Within r²SCAN+rVV10 with HSE06 band edges, Co2FeGa(111) on a hexagonal BN(0001) substrate (remark: this method failed a lab check: a barrier's change between two metals on one substrate) is found to have an electron barrier of 1.96 eV and a hole barrier of 3.56 eV. Pm-3m LaZn(100) on Amm2 BaTiO3(100) was studied in r²SCAN+rVV10 (remark: this method failed a lab check: work of separation), where its work of separation equals 3.07 J/m². Within r2SCAN meta-GGA, a Mo3Ta electrode on HfO2 (remark: a learned potential made the glass; this method failed a lab check: effective work function on HfO₂) is found to have an effective work function of 3.88 eV. Within r²SCAN+rVV10, a film of NbAs(101) on InAs(110) (remark: this method failed a lab check: work of separation) is found to have a work of separation of 1.72 J/m².